Calculated properties

RPBE run on Ta4Ru [I4/m, no. 87] finished: E_ads(H) from RPBE = -0.87 eV, RPBE E_ad(OH) = -1.59 eV, ΔE(*H) − ΔE(*OH) (GGA-RPBE) = 0.72 eV
RPBE run on (130) ZrNb2SiC surface [Cmcm, no. 63] finished: E_ads(H) from RPBE = -1.07 eV